{"compound": "two-layer pseudowollastonite (CaSiO3)", "space_group": "C2/c", "method": "r2SCAN meta-GGA", "total magnetic moment per atom [μB per atom]": 0.0}
{"compound": "LaNiC₂", "space_group": "No. 38", "method": "optB86b-vdW", "total magnetic moment per atom [μB per atom]": 0.0}
{"compound": "Ba₄PoS₃", "space_group": "No. 12", "method": "r²SCANh", "total magnetic moment per atom [μB per atom]": 0.0}
{"compound": "Ti2GeSi3", "space_group": "Pmma", "method": "DFT (PBEsol)", "total magnetic moment per atom [μB per atom]": 0.0}
{"compound": "Nb₂MnFeRuSi", "space_group": "No. 11", "method": "r2SCAN meta-GGA", "total magnetic moment per atom [μB per atom]": 0.0}
{"compound": "Cd₃SnP₂Se₂", "space_group": "No. 115", "method": "r2SCAN meta-GGA", "total magnetic moment per atom [μB per atom]": 0.0}
{"compound": "Mg3Mn(BF4)8", "space_group": "C2/m", "method": "r²SCAN+rVV10", "remark": "the magnetic order is undecided", "total magnetic moment per atom [μB per atom]": 0.1}
{"compound": "Mo₃P₄", "space_group": "No. 194", "method": "r2SCAN meta-GGA", "total magnetic moment per atom [μB per atom]": 0.0}
{"compound": "CsScO₂", "space_group": "No. 122", "method": "r2SCAN meta-GGA", "total magnetic moment per atom [μB per atom]": 0.0}
{"compound": "RbBe₂ScAl₆V₂O₁₈", "space_group": "No. 166", "method": "r2SCAN meta-GGA", "total magnetic moment per atom [μB per atom]": 0.0}
{"compound": "FeNiGa", "space_group": "No. 216", "method": "r2SCAN meta-GGA", "total magnetic moment per atom [μB per atom]": 1.0}
{"compound": "BeSiN2", "space_group": "Pbam", "method": "r2SCAN meta-GGA", "total magnetic moment per atom [μB per atom]": 0.0}
{"compound": "CsCaNdTe₃", "space_group": "No. 59", "method": "vdW-DF-cx", "remark": "4f moments left out", "total magnetic moment per atom [μB per atom]": 0.0}
{"compound": "K₃TaS₄", "space_group": "No. 62", "method": "r²SCAN+rVV10", "total magnetic moment per atom [μB per atom]": 0.0}
{"compound": "CeNi₃", "space_group": "No. 194", "method": "r²SCAN+rVV10", "total magnetic moment per atom [μB per atom]": 0.0}
{"compound": "Mg3CoO4", "space_group": "I-43m", "method": "r²SCAN+U", "remark": "the magnetic order is undecided", "total magnetic moment per atom [μB per atom]": 0.4}
{"compound": "LaPd₅Si", "space_group": "No. 123", "method": "r2SCAN meta-GGA", "total magnetic moment per atom [μB per atom]": 0.0}
{"compound": "V₃O₇", "space_group": "No. 61", "method": "r²SCAN+U", "total magnetic moment per atom [μB per atom]": 0.0}
{"compound": "In16RuMo7O48", "space_group": "Cmmm", "method": "r²SCANh", "remark": "the magnetic order is undecided", "total magnetic moment per atom [μB per atom]": 0.0}
{"compound": "Mg3NiV4P16O48", "space_group": "P2", "method": "r²SCAN+U", "remark": "the magnetic order is undecided", "total magnetic moment per atom [μB per atom]": 0.1}
{"compound": "Er₄Mg₇Ge₆", "space_group": "No. 12", "method": "r2SCAN meta-GGA", "remark": "4f moments left out", "total magnetic moment per atom [μB per atom]": 0.0}
{"compound": "BiO₂", "space_group": "No. 15", "method": "HSE06 hybrid DFT", "total magnetic moment per atom [μB per atom]": 0.0}
{"compound": "Na₅B₆C₂N₄", "space_group": "No. 147", "method": "r²SCAN+rVV10", "total magnetic moment per atom [μB per atom]": 0.0}
{"compound": "Tb₄Ga₁₃", "space_group": "No. 123", "method": "r2SCAN meta-GGA", "remark": "4f moments left out", "total magnetic moment per atom [μB per atom]": 0.0}